Simulation summary

When zirconium-site hafnium in orthorhombic ZrGe in Pnma, no. 62 (1/16 substitution) is calculated with N12 (remark: doubtful: it includes the strain energy of another functional's geometry), the ΔE_sub is 0.33 eV.
When phosphorus-site sulfur in tetragonal Ga₄PAsSb₂ in I4̄, no. 82 (1/4 substitution) is calculated with r2SCAN+D4, the ΔE_sub is 0.48 eV.
When zinc-site antimony (site 1 of 2) in rhombohedral CdZn₂S₃ in R3m, no. 160 (1/8 substitution) is calculated with r²SCAN, the ΔE_sub is 3.80 eV.
We ran rVV10 on As substituting for S (site 1 of 3) in TiPt4S3Se7 in P3m1 (1 in 9) and found that its ΔE_sub is 0.49 eV.
When Mg substituting for In in rock-salt InP in Fm-3m (1 in 16) is calculated with MACE-MPA-0 (machine-learned potential), the ΔE_sub is -0.58 eV.
When titanium-site tungsten (site 1 of 2) in rhombohedral Ti₂NbMo₃N₆ in R3, no. 146 (1/8 substitution) is calculated with WC (remark: doubtful: it includes the strain energy of another functional's geometry), the ΔE_sub is 2.66 eV.
We ran SCAN+rVV10 on bismuth-site tin (site 1 of 2) in orthorhombic BiO₂ in Pnna, no. 52 (1/16 substitution) (remark: doubtful: it includes the strain energy of another functional's geometry) and found that its ΔE_sub is -0.18 eV.
When boron-site sulfur in orthorhombic MoAlB₄ in Immm, no. 71 (1/16 substitution) is calculated with r²SCAN, the ΔE_sub is 3.75 eV.
We ran MACE-MPA-0 (machine-learned potential) on germanium-site indium (site 2 of 2) in rhombohedral Sn₂Ge₄Te₇ in R3̄m, no. 166 (1/16 substitution) (remark: doubtful: it includes the strain energy of another functional's geometry) and found that its ΔE_sub is -0.40 eV.
We ran PET-OMat-S (machine-learned potential) on indium-site aluminum in Zr₂InN MAX phase (1/8 substitution) and found that its ΔE_sub is 0.10 eV.
When lutetium-site hafnium in double perovskite Sr₂LuBiO₆ (1/4 substitution) is calculated with LDA (remark: doubtful: it includes the strain energy of another functional's geometry), the ΔE_sub is -0.93 eV.
When boron-site mercury (site 1 of 2) in triclinic Cd₂B₂O₅ in P1̄, no. 2 (1/8 substitution) is calculated with LDA (remark: doubtful: it includes the strain energy of another functional's geometry), the ΔE_sub is 7.84 eV.
When carbon-site nitrogen (site 2 of 3) in tetragonal NbSi₄C₅ in I4̄m2, no. 119 (1/25 substitution) is calculated with GGA-PBEsol, the ΔE_sub is -1.24 eV.
When Pb substituting for Sb in RhSbSe in P213 (1 in 16) is calculated with MS0 (remark: doubtful: it includes the strain energy of another functional's geometry), the ΔE_sub is 1.38 eV.
We ran r2SCAN+D3(BJ) on calcium-site palladium in rhombohedral CaSnO₃ in R3̄, no. 148 (1/6 substitution) (remark: doubtful: it includes the strain energy of another functional's geometry) and found that its ΔE_sub is 7.02 eV.
We ran GGA-PBEsol on antimony-site tellurium (site 1 of 3) in monoclinic In₈P₅Sb₃ in Pm, no. 6 (1/6 substitution) and found that its ΔE_sub is -0.13 eV.
We ran MACE-MPA-0 (machine-learned potential) on Ni substituting for Co (4-fold site) in Co2P in P-62m (1 in 18) and found that its ΔE_sub is 0.05 eV.
We ran GGA-PBEsol on rhodium-site palladium in tetragonal Mg₃TiRh₄ in P4/mmm, no. 123 (1/16 substitution) and found that its ΔE_sub is -0.40 eV.
When gallium-site germanium in rhombohedral InGaAl₂O₆ in R3m, no. 160 (1/4 substitution) is calculated with optPBE-vdW (remark: doubtful: it includes the strain energy of another functional's geometry), the ΔE_sub is 2.17 eV.
When magnesium-site tin in cubic Mg₂SiO₄ in Fd3̄m, no. 227 (1/16 substitution) is calculated with r²SCAN, the ΔE_sub is 6.98 eV.
When gold-site cadmium in cubic CaAu₂In in Fm3̄m, no. 225 (1/16 substitution) is calculated with r2SCAN+SOC, the ΔE_sub is 0.56 eV.
When antimony-site tin (site 1 of 3) in hexagonal Sb₂Te (1/24 substitution) is calculated with HSE06+D3(BJ) (remark: doubtful: it includes the strain energy of another functional's geometry), the ΔE_sub is 0.04 eV.
We ran HSE on silver-site cadmium in hexagonal Zr₅AgSn₃ in P6₃/mcm, no. 193 (1/4 substitution) (remark: doubtful: it includes the strain energy of another functional's geometry) and found that its ΔE_sub is -0.01 eV.
When titanium-site selenium in LT-TiPtGe (1/8 substitution) is calculated with AM05 (remark: doubtful: it includes the strain energy of another functional's geometry), the ΔE_sub is 2.72 eV.
We ran GGA-PBEsol on tin-site antimony in monoclinic SrSnGeO₅ in C2/c, no. 15 (1/4 substitution) and found that its ΔE_sub is 1.77 eV.
When Si substituting for Sb in CaPtSb in Pnma (1 in 8) is calculated with PET-OMat-S (machine-learned potential), the ΔE_sub is 0.06 eV.
We ran r2SCAN+SOC on zirconium-site niobium in trigonal ZrPdAs in P31m, no. 157 (1/9 substitution) (remark: doubtful: it includes the strain energy of another functional's geometry) and found that its ΔE_sub is 1.51 eV.
We ran PET-MAD-S 1.6 (machine-learned potential) on lanthanum-site barium (next to 2 Si and 4 Te) in tetragonal La₅SiTe₄ in I4/m, no. 87 (1/20 substitution) and found that its ΔE_sub is 0.19 eV.
We ran GGA-PBEsol on H substituting for O (site 3 of 4) in Ca3Mn2O7 in Cmc21 (1 in 28) (remark: not the ground state) and found that its ΔE_sub is 2.61 eV.
We ran r²SCAN on iron-site magnesium in monoclinic Cs₄Fe₂O₅ in C2/c, no. 15 (1/8 substitution) (remark: not the ground state) and found that its ΔE_sub is -1.30 eV.
We ran PET-OMat-S (machine-learned potential) on Li substituting for Ge in Ge2N2O in Cm (1 in 12) and found that its ΔE_sub is 5.21 eV.
We ran r2SCAN+SOC on gallium-site silicon (next to 6 Mg and 3 Sc) in trigonal MgScGa in P31m, no. 157 (1/9 substitution) and found that its ΔE_sub is 0.25 eV.